c-BN, +3.6% uniaxial strain along [001], other dimensions held / AM05 / strain energy per atom: 17.91 meV atom⁻¹ / applied uniaxial stress (σ > 0 for tension): 27.43 GPa
YSc2InN4 (Cmmm, no. 65), +1% biaxial strain in the (001) plane, other dimensions held / r²SCAN / strain energy per atom: 3.283 meV atom⁻¹ / average in-plane stress (tensile positive): 4.463 GPa
ordered CdSe0.5Te0.5 (R3m, no. 160), +2% uniaxial strain along [0001], other dimensions held / PBEsol / strain energy per atom: 2.787 meV atom⁻¹ / applied uniaxial stress (σ > 0 for tension): 1.448 GPa
C15 TaCr2, +2% uniaxial strain along [111] / PET-OMAD-S (machine-learned potential) / strain energy per atom: 1.643 meV atom⁻¹ / applied uniaxial stress (σ > 0 for tension): 2.053 GPa
ordered CaSe0.8Te0.2 (I4/m, no. 87), -3% biaxial strain in the (001) plane / PBEsol / strain energy per atom: 20.82 meV atom⁻¹ / average in-plane stress (tensile positive): -4.547 GPa
TlSbF4 (C2), +1% biaxial strain in the (001) plane / r²SCAN / strain energy per atom: 0.278 meV atom⁻¹ / average in-plane stress (tensile positive): 0.237 GPa
fluorite CaF2, +1.12% shear strain between [110] and [001] / vdW-DF3-opt1 / strain energy per atom: 0.177 meV atom⁻¹ / shearing stress: 0.384 GPa
In3GaAl2N6 (P3m1, no. 156), +2.4% biaxial strain in the (0001) plane / AM05 / strain energy per atom: 13.38 meV atom⁻¹ / average in-plane stress (tensile positive): 6.729 GPa